Calculated properties

a-Si₃N₄ with 4.3 NH₂/nm² and 4.3 NH/nm², reaction C4H7O2* + H2 → nPrCOOH + H* at a full inhibitor layer of butanoic acid (bound by nPrCOOH + NH2* → C4H7O2* + NH3; 4.3 per nm²), 1.16 nm² cell, gas at 10 Pa by transition-state theory on ωB97M-V//r2SCAN+rVV10 (remark: r2SCAN+rVV10 missed its lab check on layers' densities and losses; its edge-sharing tetrahedra may be unusually reactive; one patch of a glass that a learned potential made; the slab has a lower form) → Arrhenius activation energy of the reaction from the adsorbed state (250 °C) 2.11 eV, log10 of the rate constant of the reaction from the adsorbed state in s⁻¹ (250 °C) -10.5, log10 of the reverse rate constant in s⁻¹ (250 °C) -1.7, Arrhenius activation energy of desorption of the gaseous product (250 °C) 0.75 eV, log10 of the rate constant of desorption of the gaseous product in s⁻¹ (250 °C) 10.4, log10 of the reaction probability per collision (250 °C) -23.2
the reaction chain-C6* → CCCCC* + C* on Si-terminated IrSi(011) (axes b < a < c), chain-C6: a chain of bare carbon atoms by harmonic transition-state theory on RPBE//rev-vdW-DF2 → log10 of the forward rate constant in s⁻¹ (200 °C) -11.0, log10 of the forward rate constant in s⁻¹ (300 °C) -6.9, log10 of the forward rate constant in s⁻¹ (400 °C) -4.0, log10 of the backward rate constant in s⁻¹ (300 °C, per site at unit coverages) 5.2
the gas-phase dissociation IrF3⁺ → IrF2 + F⁺ by ωB97M-V//ωB97X-D3(BJ) (remark: not checked against measurements; a ground state's spin is unsure) → dissociation energy at 0 K 9.58 eV
an isolated pair of neutral O and Zn atoms, lowest electronic state found, classical scattering by the repulsive part of the potential, by centre-of-mass energy by scalar-relativistic Hartree-Fock (remark: not checked against measurements) → momentum-transfer cross section (at 100 eV) 2.27 Å², momentum-transfer cross section (at 300 eV) 1.27 Å², momentum-transfer cross section (at 1000 eV) 0.617 Å², momentum-transfer cross section (at 3000 eV) 0.279 Å²
CH/Ir(211), 1.09 nm² cell by RPBE//rev-vdW-DF2 (remark: lies above a mixture of thinner and denser layers in rev-vdW-DF2) → mean formation energy per adsorbate (13.7 per nm², against CH4(g) and H2(g)) 1.61 eV
C interstitial at the asymmetric Σ27 (1 4̄ 1)/(1̄1 4̄ 5) grain boundary in bcc Mo (θ = 35.4°), site ranked 28 of 67 from the most stable by a learned potential, 0.79 solute atoms per nm² by DFT (PBEsol) (remark: not checked against measurements) → segregation energy from its most stable site in bulk Mo (negative if bound) -1.12 eV
AlN(101̄0)-supported Ir_6 cluster (bare support), unreacted with the surface by rev-vdW-DF2 (remark: the same calculation in r2SCAN+rVV10 missed its lab check; a larger cell may hold a lower, longer shape; the flat form isn't level) → energy of the heaped or upright form less the flat-lying form 0.91 eV
amorphous In-Ga-Zn oxide (In:Ga:Zn = 2:2:1), Ga atom (bonded to 4 O; 2.65 Å from the defect) at interstitial H (charge -1; as H on metal; nearest metals In at 1.9 Å, In at 2.0 Å, Ga at 2.6 Å, Ga at 3.1 Å and In at 3.1 Å) by DFT (r2SCAN) (remark: not checked against measurements; a learned potential made the glass; usually not the lowest form at this charge; without the cell's charged background, about 0.2 eV higher per unit of positive charge; with the core hole its sign may differ) → initial-state Ga 1s binding-energy shift (relative to its element's mean in the defect-free film) -0.03 eV, initial-state Ga 1s binding-energy shift (relative to the same atom without the defect) -0.04 eV
clean Ru(0001) surface, reaction Hf(OtBu)4 → Hf(OtBu)3* + OtBu* (Hf(OtBu)4 = tetrakis(tert-butoxo)hafnium) at a full inhibitor layer of pyridine (bound by pyridine → pyridine*; 2.5 per nm²), 1.57 nm² cell, gas at 10 Pa by transition-state theory on rev-vdW-DF2//r2SCAN+rVV10 (remark: not checked against measurements; the inhibitors move aside, over an unknown barrier; with estimated vibrations) → log10 of the rate constant of the reaction from the adsorbed state in s⁻¹ (250 °C) -8.7
face-centred cubic Cu(111) / Cl / face-centred cubic Cu(111) stack with Cl at 3 × 10¹⁴ cm⁻², listed from the bottom up, close-packed rows parallel, the two leads aligned by RPBE (remark: the same calculation in r2SCAN missed its lab check; an idealized interface) → work of separation (at the weakest cut) 1.10 J/m²
the aqueous cleavage of the Ge-O bond of GeF3-OGe(OH)3 (a cluster model of GeO2) by HF, 3 further explicit waters, etchant at 1 mol/L, associative path by r2SCAN-D4/SMD//B3LYP-D4 (remark: this method missed its lab check) → Gibbs energy of the fifth transition state relative to the separated reactants (Ge-O breaks, 25 °C) -30.9 kJ/mol, Gibbs energy of the product complex relative to the separated reactants (25 °C) -66.1 kJ/mol
bixbyite indium oxide (space group Ia3̄, #206), copper replacing indium (Cu_{In}), charge 0, spin 1, on the In site with 6 O at a mean 2.18 Å, about S6 symmetry, nucleus: In with 6 O at 2.13 to 2.24 Å, 3.81 Å from the atom with the most spin, mean of 6 alike by DD-PBE0 on HSE06 geometries (remark: the isotropic part lacks core polarization) → isotropic ¹¹⁵In hyperfine coupling a -13.8 MHz, axial ¹¹⁵In hyperfine coupling b (A∥ = a + 2b) 1.26 MHz
unsupported 8-cation-layer Hf₀.₅Zr₀.₅O₂ (100) slab cleaved from the tetragonal P42/nmc phase, indexed on a 3.6 × 3.6 × 5.2 Å cell, Hf and Zr in alternate planes, with 1 H2O taken up on each face per 37 Å² cell by r2SCAN on r2SCAN+rVV10 geometries (remark: the same calculation in r2SCAN+rVV10 missed its lab check; it may have no barrier to the lower form; only metastable) → surface energy (mean of both faces, relative to the crystal and free H2O at 0 K) 0.70 J/m2
intermediate in the aqueous cleavage of the Si-N bond of Si(NHSiH3)(NH2)2-NH2 (a cluster model of silicon nitride) by HF2⁻, 3 further explicit waters, etchant at 1 mol/L, associative path; at this point: adduct by B3LYP-D4/C-PCM → Si-N distance (bond to the leaving group) 2.004 Å, Si-F distance (new bond) 1.733 Å, angle between the new bond and the bond to the leaving group 179 degrees
antipolar orthorhombic (Pbca) HfO2, clamped to the polar phase's (111) plane at +2% biaxial strain, in its own lowest orientation by r2SCAN+rVV10 (remark: not checked against measurements) → energy relative to the polar Pca21 film -8.8 meV per formula unit
insertion channel of the gas-phase SiF₂ + ZrCl₄ reaction leading to Zr(SiClF₂)Cl₃ by ωB97X-D3(BJ) (remark: the bond is only partly broken in the product) → reaction entropy at 298 K and 1 bar -151.4 J/(mol K), zero-point contribution to the reaction enthalpy 6.3 kJ/mol
the gas-phase dissociative electron attachment e⁻ + Hf(NMe2)2(OiPr) → Hf(NMe2)2⁻ + OiPr by ωB97M-V//ωB97X-D3(BJ) (remark: not checked against measurements) → thermochemical threshold energy at 0 K 5.03 eV
H_i defect in amorphous In-Ga-Zn oxide, cation ratio In:Ga:Zn = 10:1:1, 177-atom sample no. 1 by HISS (remark: a learned potential made the glass; not checked against measurements) → transition level below conduction band (+1/-1, between each charge's most stable site, counting only the hydride at -1) -1.05 eV, transition level below conduction band (+1/-1, between each charge's most stable site) -0.88 eV
polar orthorhombic (Pca21) HfO2 with Nd on 6.25% of the cation sites and compensating vacancies on 1.56% of the O sites, (111) film at +2% biaxial strain, one quasi-random Hf30Nd2O63 cell, single domain, axis 1 the long one and 3 along the polarization as counted from fluorite by DFT (PBEsol) (remark: not checked against measurements) → elastic constant C44 76 GPa, elastic constant C55 55 GPa, elastic constant C66 95 GPa
scandium-doped wurtzite AlN (41.7% of cation sites), (0001) film at -1% biaxial strain, one quasi-random Al28Sc20N48 cell by r2SCAN+rVV10 (remark: not checked against measurements) → static permittivity perpendicular to c (at fixed strain) 9.67, static permittivity along c (at fixed strain) 13.06
one Al atom on an ideal, vacancy-free InSe ML membrane (freestanding), where it lands by r2SCAN+rVV10 → Bader charge of Al 0.83 e, shortest Al-Se distance 2.82 Å
interstitial Ba atom in amorphous hydrogenated silicon nitride, a-SiN:H, containing 20 at.% H, Fermi level at mid-gap by HSE06 on r2SCAN geometries (remark: not checked against measurements; the glass is a bond-switching model; no lower charge was tried) → most stable charge state 0.00 e
Si3Ge (P-4m2) with Al on 0.694% of the Si sites (2.5×10²⁰ cm⁻³), ordered alloy, periodic array of neutral dopants, site beside 2 Si and 2 Ge, at the undoped r2SCAN lattice, site symmetry mm2, no spin-orbit coupling by LAK on r2SCAN geometries (remark: not checked against measurements; another form is close in energy, and other methods may prefer it) → band velocity relative to the undoped band's (corrected for the array's band folding, at the Fermi surface) 0.97, spectral weight kept by the unfolded band (at the Fermi surface) 92 %, share of the band on Al (at the Fermi surface) 1.6 %, share of the band on the replaced atom before doping (at the Fermi surface) 0.5 %
orthorhombic Al₂Ti (space group Cmmm, #65), V_Al–V_Ti complex, with the a axis shorter than b by DFT (PBEsol) (remark: the same calculation in r2SCAN missed its lab check on diffusion in compounds; a lower path may exist) → activation energy of diffusion, formation plus migration (along c, stoichiometric crystal at 300 °C) 4.72 eV
amorphous indium gallium zinc oxide with an atomic ratio of In:Ga:Zn = 1:1:4, O atom (neighbours Zn at 1.93 Å (which has 4 O), Zn at 1.94 Å (4 O), Zn at 1.94 Å (4 O), In at 2.16 Å (6 O)), defect-free, quenched sample 2, 1 eV broadening, energy scale calibrated to ZnO's measured peak by r2SCAN with half a core hole (remark: such values missed their lab check; a learned potential made the glass) → onset of the O K-edge absorption (where the cross-section reaches 0.25 Mb) 532.08 eV, centroid of the O K-edge absorption (over 528 to 548 eV) 539.27 eV, peak energy of the O K-edge absorption (1st of 4 peaks) 534.6 eV, peak energy of the O K-edge absorption (2nd of 4 peaks) 536.3 eV, peak energy of the O K-edge absorption (3rd of 4 peaks) 537.8 eV, peak energy of the O K-edge absorption (4th of 4 peaks) 541.3 eV
*SiH₂F → *SiHF + *H over Rh(211) by harmonic transition-state theory on optB88-vdW//rev-vdW-DF2 (remark: the same calculation in rev-vdW-DF2 missed its lab check on barriers) → log10 of the backward rate constant in s⁻¹ (300 °C, per site at unit coverages) 7.9
4H-silicon carbide (space group P6₃mc, #186), boron interstitial (Bᵢ), net spin 0 μB at charge +1 and 1 μB at charge 0, in a metastable form at charge +1 by DD-r2SCAN (remark: one charge is never the lowest (negative U)) → mass-weighted displacement ΔQ between the charge states (+1/0) 1.12 amu^½ Å, largest displacement of an atom between the charge states (+1/0) 0.22 Å
LaF₃(0001) facet, ligand transfer F* + SiCl4 → Cl* + SiFCl3, which hands Cl to a top La atom (originally bonded to 9 F), 1.33 nm² cell by transition-state theory on RPBE//r2SCAN+rVV10 (remark: r2SCAN+rVV10 missed its lab check on barriers; other bonds change too; this method's largest rise lies between other states) → log10 of the rate of crossing the barrier in s⁻¹ (from the gas at 1 Torr, per free site, 150 °C) -11.5, log10 of the rate of crossing the barrier in s⁻¹ (from the gas at 1 Torr, per free site, 250 °C) -9.1, log10 of the rate of crossing the barrier in s⁻¹ (from the gas at 1 Torr, per free site, 350 °C) -7.4
N_O defect in a-Ga-Zn-O (Ga/Zn = 1/5), at an O site originally bonded to Ga at 1.82 Å, Zn at 1.96 Å, Zn at 2.02 Å, Zn at 2.38 Å by DFT (r2SCAN) (remark: a learned potential made the glass; not checked against measurements, and a related check on crystals missed; a single hole may be bound too weakly; one site in one model) → transition level below conduction band (+1/0) 1.19 eV, transition level below conduction band (0/-1) 0.65 eV, transition level above valence band (+1/0) 0.10 eV, transition level above valence band (0/-1) 0.64 eV
BPSG dielectric containing three boron and two phosphorus atoms per 14 silicon atoms (represented by Si₂₈B₆P₄O₇₅), reaction P=O + NH3 → P(NH2)-OH of one molecule with one P=O bond, at one 1.45 Å bond picked as typical, with the attacked P bonded to O at 1.45, O at 1.57, O at 1.57 and O at 1.60 Å, and the double bond's O to 1 P by r2SCAN+rVV10 (remark: the glass is a bond-switching model) → zero-point correction to the transition-state energy (relative to the free gas and the empty glass) 0.03 eV, zero-point correction to the reaction energy (from the free gas and the empty glass) 0.15 eV
ionizing collision of an electron with a free CdF molecule yielding Cd + F⁺ + 2e by PBE0-D3(BJ)//ωB97X-D3(BJ) (remark: not checked against measurements) → thermochemical threshold energy at 0 K 19.94 eV
amorphous SiO₂ surface bearing 4.1 OH groups per nm², reaction O-[C3H9Si]* + AlMe2(OiPr) → O-AlMe(OiPr)* + [C3H9Si]Me (AlMe2(OiPr) = isopropoxodimethylaluminium) at a full inhibitor layer of (dimethylamino)trimethylsilane (bound by SiMe3(NMe2) + H* → SiC3H9* + C2H7N; 2.8 per nm²), 1.45 nm² cell, gas at 10 Pa by transition-state theory on optB88-vdW//r2SCAN+rVV10 (remark: not checked against measurements; one patch of a glass that a learned potential made; the slab has a lower form; with estimated vibrations) → log10 of the net rate per site in s⁻¹, ignoring competing reactions (150 °C) -14.5, log10 of the net rate per site in s⁻¹, ignoring competing reactions (250 °C) -12.6, log10 of the net rate per site in s⁻¹, ignoring competing reactions (350 °C) -11.2